Calculated properties

Q: What does r2SCAN give for colusite Cu13Ge3MoS16?
A: The interband ε_2 at 0.5 eV is 2.7, the interband ε_2 at 0.75 eV is 0.81, the interband ε_2 at 1 eV is 3.2, the interband ε_2 at 1.25 eV is 3.6, the interband ε_2 at 1.5 eV is 8.8 and the interband ε_2 at 2 eV is 8.2.

Task: estimate the r2SCAN result for Ca2YCu9 intermetallic (P63/mmc, no. 194).
Answer: interband ε_2 at 0.5 eV 127, interband ε_2 at 0.75 eV 66, interband ε_2 at 1 eV 33, interband ε_2 at 1.25 eV 19, interband ε_2 at 1.5 eV 13 and interband ε_2 at 2 eV 9.6

Task: estimate the r2SCAN result for YCuSi (yttrium copper silicide) (P-6m2, no. 187).
Answer: interband ε_2 at 0.5 eV 21, interband ε_2 at 0.75 eV 24, interband ε_2 at 1 eV 35, interband ε_2 at 1.25 eV 33, interband ε_2 at 1.5 eV 21 and interband ε_2 at 2 eV 6.7

Q: What does r2SCAN give for Pd8Al2Te (C2/m)?
A: The interband ε_2 at 0.5 eV is 64, the interband ε_2 at 0.75 eV is 41, the interband ε_2 at 1 eV is 29, the interband ε_2 at 1.25 eV is 24, the interband ε_2 at 1.5 eV is 23 and the interband ε_2 at 2 eV is 17.